Within PET-OMAD-S (machine-learned potential), LiO (space group Pnma) is found to have a total-energy difference E − E_C2/m of -4.53 meV atom⁻¹. Within r²SCAN, monoclinic In<sub>2</sub>S<sub>3</sub> (space group C2/c, #15) is found to have a total-energy difference E − E_C2/m of 54.74 meV atom⁻¹. tetragonal GaNbO<sub>4</sub> (space group I-4, #82) was studied in HSE06 (remark: doubtful: it includes the strain energy of another functional's geometry), where its total-energy difference E − E_C2/m equals 41.40 meV atom⁻¹.